Calculated properties

At the r²SCAN+rVV10 level, a shorted capacitor of monoclinic (P21/c) HfO2 (001) between Ta-ended TaN(111) electrodes (8 cation planes thick, clamped to the polar phase's lattice, twofold axis a along the polar phase's long axis, rock-salt TaN strained to fit the film, abrupt single-domain model) (remark: not checked against measurements) shows a min. principal electrode strain for lattice matching to the film (tensile > 0) of -3.1 % and a maximum principal strain of the electrode matched to the film (tensile positive) of -2.8 %. According to r²SCAN ΔSCF on r²SCAN+rVV10 geometries, a surface Hf atom (bonded to 5 O and H; 0.9 Å below the adsorbate-free surface's top heavy atom) beside reacted trisilylamine (split into H8NSi3 (on Hf and O) and H (on Hf)) on pristine monoclinic HfO2(001) (adsorbed at a surface density of 0.95 × 10¹⁴ per cm²) (remark: its lab check passed, but had no case like this; the surface is metastable, as it has a lower form; other products may be lower; less sure for a transition metal in a compound) has a Hf 4f7/2 chemical shift referenced to the substrate's own Hf 4f7/2 line of -0.27 eV, a ΔBE_initial(Hf 4f7/2) vs. substrate peak of -0.38 eV and a final-state relaxation term in BE(Hf 4f7/2) − BE(substrate Hf 4f7/2) of 0.11 eV. According to PBEsol ΔSCF on r²SCAN+rVV10 geometries, a C atom (bonded to H, O and 2 C; one of 4 alike) of intact adsorbed Ti(OiPr)4 on clean c-TaN(100) with a distorted structure (adsorbed at a surface density of 0.65 × 10¹⁴ per cm²) (remark: its lab check passed, but had no case like this; the thin slab distorts; the surface is metastable, as it has a lower form; the slab is probably too thin, so it may be 0.4 eV off; the hole is probably overscreened in this small cell) has a C 1s binding energy (referenced to the Fermi level, calibrated to one measured line) of 287.24 eV. At the detailed balance with unit sticking on RPBE//rev-vdW-DF2 level, Al(C2H5)Cl2 on Al/Cu-terminated η2-CuAl(001) (axis setting b < c < a) (remark: the same calculation in rev-vdW-DF2 missed its lab check on binding energies) shows a log10(kd/s⁻¹) for desorption at 200 °C of 5.4, a log10(kd/s⁻¹) for desorption at 300 °C of 7.5 and a log10(kd/s⁻¹) for desorption at 400 °C of 9.0. According to ωB97X-D3(BJ), an intermediate in the gas-phase ligand metathesis ZrF4 + BCl3 → ZrClF3 + BCl2F (singlet state, old and new bonds both present) has a separation of the boron and fluorine atoms between which the reaction forms a bond of 1.43 Å and a Mayer bond index of the B-F bond that the reaction creates of 0.91. At the LC-ωPBE-D3(BJ)/SMD//B3LYP-D4 level, Ti–O bond cleavage in Ti(OH)3-OTi(OH)3 (a cluster model of TiO2) by NH3 in aqueous solution (extra explicit waters: 3, etchant: 1 M, path: new group binds to the metal first) (remark: this method missed its lab check; the change with temperature is unreliable; B3LYP-D4 and ωB97M-V disagree, so the saddle may be misplaced; the metal has fewer neighbors than in many solids, so may react far more easily than its film; the metal may hold too few waters; ωB97M-V's barriers on metals are below measured ones; forms with a further bridge, which can be much lower, were left out) shows a base-10 logarithm of the per-bond Eyring rate in s⁻¹ at 80 °C and an etchant concentration of 1 mol L⁻¹ of 5.6. According to HISS, a near-interface V_O–H defect in the a-Al2O3/β-Ga2O3(-201) stack (within non-crystalline Al2O3, 3.1 Å from interface no. 1) (remark: one site in one model; a lower structure may be missing; the passivant doesn't stay bonded at the defect; includes a wider rearrangement of the stack; its depth differs with its charge; not checked against measurements) has a binding energy (positive if bound) relative to a free H atom (Fermi level at the VBM of β-Ga2O3) of 5.97 eV and a binding energy (positive if bound) relative to a free H atom (Fermi level at mid-gap of β-Ga2O3) of 3.29 eV. According to DD-r²SCAN, a N atom occupying a Se lattice site next to a Li atom occupying a Zn lattice site in zinc monoselenide (lowest-energy configuration for each charge state) (remark: not checked against measurements) has an Ω_rel for q = -1 with EF at the valence-band maximum of -20.9 Å3, a ΔV_rel (q = -1, EF = EC) of -32.1 Å3, a gradient of formation energy against tensile biaxial strain, (001) plane, charge -1, p-type limit (EF at VBM) of 72 meV/%, a lowest slope of formation energy vs. tensile strain among defect orientations, uniaxial stress along [110], charge -1, Fermi level at the valence band maximum of 30 meV/% and an upper limit over orientations of the formation energy vs. tensile strain slope, uniaxial stress along [110], charge -1, Fermi energy at the valence band edge of 42 meV/%. At the r²SCAN+rVV10 on rev-vdW-DF2 geometries level, an ordered monolayer of the thiol C6H6S (R-SH → RS* + H*, R = phenyl, H* on a surface anion) on bare tetragonal SrTiO3(001), SrO-ended (surface density 2.2 molecules per nm², 2 in each cell) (remark: not checked against measurements) shows a per-molecule reaction energy ΔEr (from the uncoated surface and gaseous reactant, ΔEr < 0 favorable) of -2.36 eV. At the r²SCAN on r²SCAN+rVV10 geometries level, the reaction Si-CH3 + H2S → Si-SH + CH4 of one molecule with one Si-CH3 bond in organosilicate glass (SiCOH) with one methyl group to three Si (modelled as Si30C10O55H30) (at one 1.83 Å bond picked as typical, with the attacked Si bonded to 3 O and 1 C, and the leaving C to 3 H and 1 Si at angles of 110°, 111° and 112° to the bond) (remark: the same calculation in r2SCAN+rVV10 missed its lab check on reaction energies; the glass is a bond-switching model) shows an overall reaction energy from the separated molecule and glass to the reacted glass and gaseous by-product (negative if exothermic) of -0.58 eV. At the r²SCAN+rVV10//rev-vdW-DF2 level, the step SiF2CH3* → CH3* + SiF2* on the tetragonal polymorph of MoSi2, (110) facet, Mo/Si-terminated (remark: not checked against measurements) shows a ΔE_rxn (species adsorbed separately) of 0.56 eV. According to r²SCAN+rVV10, the reaction Si-O + HCl → Si-Cl + H-O of one molecule with one Si-O bond in Si4O5N2 in the amorphous state (at a typical Si–O–Si linkage of 167°, breaking bond 1.61 Å, target Si bonded to 2 O and 2 N, leaving O to 2 Si) (remark: a learned potential made the glass; the highest of 2 saddles; a higher saddle may lie on the way) has a ZPE of the transition state minus that of the free gas and the empty glass of 0.04 eV. At the HSE06 level, a Ti atom occupying a Hf lattice site next to a C atom occupying an O lattice site in ordered Hf0.5Zr0.5O2 (Pc, No. 7) (ordered phase of the alloy, minimum-energy defect configuration at each q) (remark: not checked against measurements) shows a change in charged-state formation energy at EF = VBM, q = -2, hydrostatic ΔV/V = -1.5% of 83 meV, a change in charged-state formation energy at EF = VBM, q = -2, hydrostatic ΔV/V = +1.5% of -91 meV, a strain-induced shift in formation energy under -2% in-plane biaxial strain on (001), q = -2, EF = E_VBM of 34 meV, a strain-induced shift in formation energy under +2% in-plane biaxial strain on (001), q = -2, EF = E_VBM of -145 meV, a formation energy change ΔE_form at the VBM for defect charge -2 (uniaxial stress ∥ [100], -1% strain) of -26 meV and a formation energy change ΔE_form at the VBM for defect charge -2 (uniaxial stress ∥ [100], +1% strain) of 12 meV. At the HSE06 level, a N atom occupying an O lattice site next to an Al atom occupying a La lattice site in A-lanthanum sesquioxide (lowest-energy configuration for each charge state) (remark: the supercell may bias an open shell's anisotropy; not checked against measurements) shows a CTL (+2/-1) referenced to the valence band edge, cell volume changed hydrostatically by -1.5% of 2.269 eV, a CTL (+2/-1) referenced to the valence band edge, cell volume changed hydrostatically by +1.5% of 2.282 eV, a Fermi level above EV at which the stable charge state changes between +2 and -1, with -2% biaxial strain in the (001) plane of 2.207 eV, a Fermi level above EV at which the stable charge state changes between +2 and -1, with +2% biaxial strain in the (001) plane of 2.241 eV, a Fermi level above EV at which the stable charge state changes between +2 and -1, for the lowest-energy defect orientation at -1% strain under uniaxial stress along [100] of 2.260 eV and a Fermi level above EV at which the stable charge state changes between +2 and -1, for the lowest-energy defect orientation at +1% strain under uniaxial stress along [100] of 2.291 eV. At the HSE06 level, an O vacancy with added NH near the interface of SiO2 on Si(001) (model 2) (within non-crystalline SiO2, 5.2 Å from interface no. 1) (remark: one site in one model; shallow levels aren't counted) shows an equilibrium charge state for any Fermi level position in the Si gap of 0.00 e. At the HSE06 on r²SCAN+rVV10 geometries level, (Mg, Zr)-codoped w-AlN with Mg on 8.33% and Zr on 8.33% of cation sites ((0001)-oriented film at +3% biaxial strain, single Al40Mg4Zr4N48 special quasirandom structure, lowest unconstrained polarization-switching path found for 48 formula units) shows a calculated Eg (at the transition state) of 3.35 eV. According to HSE06, a Ge atom occupying a Cd lattice site in cadmium(II) telluride (remark: spin-orbit coupling matters here, and is left out) has a charge-state transition level (+1/+2) referenced to the VBM of 0.49 eV, a charge-state transition level (+1/+2) under the CBM of 1.09 eV, a charge-state transition level (0/+1) referenced to the VBM of 0.75 eV and a charge-state transition level (0/+1) under the CBM of 0.82 eV. Measurements on CdTe (F-43m) find a defect level below the conduction band of 0.95 eV (for Ge, deep donor, Cd site). According to r²SCAN ΔSCF, the nearest metal to an H on metal at an O vacancy holding two H (charge 0) in amorphous In-Ga-Zn oxide (In:Ga:Zn = 3:2:1) (remark: not checked against measurements; a learned potential made the glass) has an In 3d core-level shift (CLS) averaged over 6 In sites and referenced to the mean In binding energy in the defect-free film of -0.07 eV, an In 3d BE shift vs. the defect-free film's In mean (lowest of 6 In sites) of -0.72 eV, an In 3d chemical shift with respect to the average In 3d binding energy in the defect-free film, highest of 6 sites where that atom is indium of 0.63 eV and a 1σ spread of the In 3d core-level binding-energy shift over 6 sites where that atom is In of 0.45 eV. According to r²SCAN ΔSCF on r²SCAN+rVV10 geometries, an O atom (bonded to C; O-C 1.15 Å) of intact adsorbed Mo(CO)6 on bare MgO(100) surface (adsorbed at a surface density of 0.71 × 10¹⁴ per cm²) (remark: not checked against measurements; a bond of the surface opens) has a shift in O 1s binding energy from O bonded to C in gaseous hexacarbonylmolybdenum of -2.47 eV, an initial-state part of the O 1s shift (relative to O bonded to C in gaseous hexacarbonylmolybdenum) of -1.58 eV and a final-state (screening) part of the O 1s shift (relative to O bonded to C in gaseous hexacarbonylmolybdenum) of -0.89 eV. According to harmonic transition-state theory on RPBE//rev-vdW-DF2, the reaction Al(N(CH3)2)* + H* → Al* + HN(CH3)2* on Al/Ru-terminated RuAl(110) (remark: the saddle is only one stage's, and another may be higher; DFT didn't follow the whole path) has a log10 of the forward rate coefficient in s⁻¹ per surface site at 200 °C, for unit coverages of the reactants of -4.6, a log10 of the forward rate coefficient in s⁻¹ per surface site at 300 °C, for unit coverages of the reactants of -1.6, a log10 of the forward rate coefficient in s⁻¹ per surface site at 400 °C, for unit coverages of the reactants of 0.5 and a base-10 logarithm of the per-site reverse rate constant in s⁻¹ at 300 °C and unit coverages of 7.4. At the r²SCAN+rVV10 level, the etch step (*Ge)2(*SiH)Ge• + CH3F(g) → (*Ge)2(*SiH)GeF + CH3(g) (the dangling bond taking F from CH3F) on Si0.5Ge0.5(100)-2×1 with one H saturating the dangling bond of each dimer atom (1.22 nm² supercell) (remark: this method missed its lab check on barriers; one random arrangement of the alloy; semilocal DFT tends to lower or remove radicals' barriers) shows a forward barrier from the adsorbed state of 1.06 eV, an ETS (relative to separated reactants) of 0.81 eV, a reverse activation energy relative to the adsorbed products of 1.02 eV and an overall energy barrier (largest increase from any state to a subsequent one, including desorption) of 1.06 eV. According to HSE06 on r²SCAN geometries, an O atom (bonded to 2 In and 2 Zn; 3.18 Å from the defect) at an O vacancy with one H 2.2 Å away (charge -1; as H on metal; the missing O was bonded to 2 In and 2 Ga; the metals nearest to the vacant site are In at 1.5 Å, Zn at 1.7 Å, In at 2.3 Å, Ga at 2.8 Å and Ga at 3.7 Å) in amorphous multicomponent oxide with In, Ga and Zn cations in a mole ratio of 4:2:3 (remark: such values missed their lab check; a learned potential made the glass; metals trap two of the electrons, and in HSE06 such forms are almost never as stable as charge +1) has a ¹⁷O quadrupolar coupling constant C_Q of 1.24 MHz. According to r²SCAN with HSE06 band edges, a La atom occupying an Al lattice site in cubic ordered Ga0.75Al0.25P (P-43m, No. 215) (chemically ordered alloy) has a most positive stable charge state of 1 e and a lowest charge state that is stable of 0.00 e. At the RPBE on r²SCAN geometries level, the recoil ejection of MoCl2 from the surface of ML MoS2:Cl (Cl in place of S, 2.9 per nm²) (outward normal recoil on the MoCl2 moiety as a whole, bridging ligands shared with neighbours included, surface coordination 4 Mo-S/4 Cl-Mo, Mo 1.90 Å down from the highest atom, 1.40 nm² surface cell, 0 K) (remark: not checked against measurements) shows an energy to remove a neutral MoCl2 fragment to infinity without any relaxation of 8.20 eV. According to PBE0-D3(BJ) on r²SCAN+rVV10 geometries, the reaction Si-O + HF → Si-F + H-O of one molecule with one Si-O bond in amorphous Na2Si2O5 (at one 1.64 Å bond picked as typical, with the attacked Si bonded to 4 O, and the leaving O to 2 Si at an angle of 130° to the bond) (remark: barely checked against measurements; a learned potential made the glass; other bonds change too; probably about 0.2 eV too low, to judge by coupled cluster on molecules; the search is unsure in glasses with a metal; the highest of 2 saddles; includes the molecule's move from another atom, where it may react more easily) has an ETS − E(lowest state of the molecule beside the bond) of 1.87 eV. At the RPBE at r²SCAN's lattice level, a Si atom occupying an Y lattice site next to a Ca atom occupying an Y lattice site in cubic yttrium sesquioxide (Ia-3, No. 206) (charge 0, C1 symmetry, local vibrational mode: the highest of 4, mainly a stretch of O-Si) (remark: its lab check passed, but had no case like this) shows a harmonic wavenumber of 781 cm-1. According to HSE06, Al on In's site next to Mo on In's site in bixbyite In2O3 (Ia-3) (in its lowest form at each charge) (remark: an unsure charge correction; not checked against measurements) has an Ω_rel for q = +3 with EF at the valence-band maximum of -9.3 Å3 and a ΔV_rel (q = +3, EF = EC) of 8.5 Å3. According to HSE06 on r²SCAN geometries, an In atom (bonded to 5 O; 2.75 Å from the defect) at an O vacancy holding one H (charge +1; as H on metal; the missing O was bonded to 3 In and 1 Ga; nearest metals Ga at 1.8 Å, In at 2.2 Å, In at 2.5 Å, In at 2.8 Å and In at 3.6 Å) in amorphous multicomponent oxide with In, Ga and Zn cations in a mole ratio of 10:1:1 (remark: such values missed their lab check, which had only other elements; a learned potential made the glass; the structure isn't a minimum in HSE06) has a ¹¹⁵In NQCC (C_Q) of -201 MHz. According to binary-encounter-Bethe (BEB) theory on G0W0 levels//ωB97X-D3(BJ), gaseous SiF(NH2)3 (name: triaminofluorosilane) (remark: not checked against measurements) has a total electron-impact ionization cross section at 70 eV of 12.0 Å², a total electron-impact ionization cross section at 100 eV of 12.0 Å², a total electron-impact ionization cross section at 200 eV of 9.86 Å², a total electron-impact ionization cross section at 500 eV of 5.97 Å² and a total electron-impact ionization cross section at 1000 eV of 3.66 Å². At the r²SCAN on r²SCAN+rVV10 geometries level, the reaction W-O + H2S → W-SH + H-O of one molecule with one W-O bond in WO3 in the amorphous state (min. found across such bonds) (remark: the same calculation in r2SCAN+rVV10 missed its lab check on reaction energies; a learned potential made the glass; its cells are open ones, with large voids; the search is unsure in glasses with a metal; the attacked bond doesn't fully break) shows an energy change on reaction, starting from the free gas and the gas-free glass (negative when favoured) of -0.78 eV. According to r²SCAN+rVV10, the band of the Si-H stretch of SiH2 bonded to two O (the lower in wavenumber of 2 such; one mode per cell) at the reacting site after the step O-H* + O-SiH2(NEt2)* → (O)2SiH2* + HNEt2 (earlier: SiH2(NEt2)2 binds at O-H and loses NEt2 as HNEt2) on amorphous InGaZnO4 with 6.9 OH/nm² (1.2 nm² supercell) (remark: not checked against measurements; one small patch, and a learned potential made the glass; the product may have lower forms) has an absolute IR intensity A per cell (E-field perpendicular to the surface) of 14 km/mol. According to r2SCAN, Ge at an interstitial site in cuprite red copper oxide (ground-state configuration along the migration path) (remark: a rival form or path lies close; not checked against measurements) has a lowest eigenvalue of the elastic dipole tensor in charge state +2, with the Fermi level at the VBM (positive for lattice expansion) of 11.8 eV, an elastic dipole P_mid (intermediate eigenvalue, positive for outward expansion of the crystal), charge +2, EF = VBM of 13.4 eV and a P_max(q = +2, EF = E_VBM), largest eigenvalue of the elastic dipole tensor (positive = expansion) of 15.6 eV.